formula	space group	case	functional	remark	result
LuFeAlO4	Cm	-	DFT-PBE	doubtful	density of states N(E) averaged over approximately EF ± 0.4 eV 0.398 states/eV per atom; near-EF spin polarization -99.87 %
ordered Sr0.5Ca0.5Te	P4/mmm	-	DFT-r2SCAN	-	ΔHf -1.96 eV atom⁻¹
zinc-blende MgSe	F-43m	(110) surface, 6.3 Å film	HSE06@PBE	-	conduction band minimum below the vacuum level 3.06 eV
YGaSe3	P3m1	neutral selenium vacancy defect (next to 3 Ga), 35-atom simulation cell, with respect to the elemental phases	PBE+D3(BJ)	-	E_f 3.00 eV
VTi3Si4	Pmmm	titanium-site tantalum (site 3 of 3), substituted fraction x = 1/12	DFT-PBEsol	-	energy of substitution 0.66 eV
TiMoN2(11-20) surface	P-6m2	slab thickness = 7.2 Å	DFT-PBE	-	density of states N(E) averaged over approximately EF ± 0.2 eV 0.672 states/eV per atom
Ta2WMo2	C2/m	-	DFT-PBEsol	-	density of states N(E) averaged over approximately EF ± 0.2 eV 0.524 states/eV per atom
Nb2Cr2CN(1 1 0) surface	P4mm	slab thickness = 4.3 Å	DFT-PBEsol	doubtful	average nearest-neighbor distance ⟨dNN⟩ 2.032 angstrom; slab thickness between the outermost nuclei 2.516 angstrom; shortest interatomic contact 1.966 angstrom